Within r2SCAN+rVV10 with HSE06 band edges, Ru(0001)/orthorhombic perovskite-type CaTiO3(001) is found to have an electron barrier of 0.311 eV.

Within r2SCAN+rVV10, Im-3m Li(100) on Fd-3m LaRh2(100) is found to have a work of separation of 2.14 J/m², a shortest distance across of 2.39 Å and a contact potential of -0.864 eV.

the interface of In0.1875Al0.8125As with AlAs, pseudomorphic on In0.1875Al0.8125As(001) was studied in HSE06+SOC, where its electron barrier from the first layer into the second equals -0.160 eV, its hole barrier from the first layer into the second equals 0.0646 eV, its theoretical first layer's gap equals 1.97 eV and its theoretical second layer's gap equals 1.87 eV.

the ZrC(100)/Li2O(111) interface was studied in r2SCAN+rVV10 with HSE06 band edges (remark: this method failed a lab check: a barrier's change between two metals on one substrate), where its electron barrier equals 4.18 eV and its hole barrier equals 2.49 eV.

Within r2SCAN+rVV10, CdBr2(0001)/Si(111) is found to have a shortest distance across of 3.62 Å.

Within r2SCAN+rVV10 with HSE06 band edges, a CuScO2(11-20)/ThOS(001) heterostructure is found to have a valence offset (film less substrate) of 0.560 eV and a conduction offset (film less substrate) of 2.37 eV.

Within r2SCAN+rVV10 with HSE06 band edges, a XeIF7(001)/CaZnF4(001) heterostructure is found to have a valence offset (film less substrate) of -0.364 eV and a conduction offset (film less substrate) of -3.49 eV.

the CdNi/a-Al2O3 interface was studied in r²SCAN (remark: a learned potential made the glass; this method failed a lab check: effective work function on HfO₂), where its effective work function equals 3.88 eV.